AuGaLi₂ (F4̄3m, no. 216), silicon-on-gallium substitution (SiGa), substitution level 1/8 by r2SCAN meta-GGA => lattice constant a 6.144 Å, mean distance from the doped site to its 8 nearest neighbours 2.613 Å, change in volume per atom -0.925 %
BiSe₄V (P6̄m2, no. 187), tin-on-bismuth substitution (Sn(Bi)), substitution level 1/4 by PBE+D3(BJ) => lattice constant a 3.498 Å, lattice constant c 12.92 Å, mean distance from the doped site to its 6 nearest neighbours 2.770 Å, change in volume per atom -0.828 %
ordered Hf₀.₂₅Zr₀.₅Ti₀.₂₅O₂ (P2, no. 3) by r2SCAN meta-GGA => lattice constant a 5.578 Å, lattice constant b 5.587 Å, lattice constant c 5.899 Å
GaAl4As5 (Cm), Si substituting for As (next to 3 Al and 1 Ga), 1 in 15 by DFT (PBEsol) => lattice constant a 6.953 Å, lattice constant b 20.14 Å, lattice constant c 4.014 Å, mean distance from the doped site to its 4 nearest neighbours 2.422 Å, change in volume per atom 0.064 %
AlO₃Sc (R3c, no. 161), tin-on-aluminum substitution (SnAl), substitution level 1/8 by r2SCAN meta-GGA => lattice constant a 5.155 Å, lattice constant c 13.24 Å, mean distance from the doped site to its 6 nearest neighbours 2.150 Å, change in volume per atom 3.966 %
HfZr3O8 (Pmm2), F substituting for O (site 1 of 6), 6.25% F by DFT (PBE) => lattice constant a 3.445 Å, lattice constant b 7.757 Å, lattice constant c 5.206 Å, mean distance from the doped site to its 2 nearest neighbours 2.238 Å, change in volume per atom 0.731 %
KAgGeF6 (F-43m) by DFT (PBE) => lattice constant a 8.582 Å
Cd₅Pt₅Sr₂ (Amm2, no. 38), barium-on-strontium substitution (BaSr), doped with 25% barium by DFT (PBEsol) => lattice constant a 9.150 Å, lattice constant b 5.709 Å, lattice constant c 9.512 Å, mean distance from the doped site to its 19 nearest neighbours 3.543 Å, change in volume per atom 0.890 %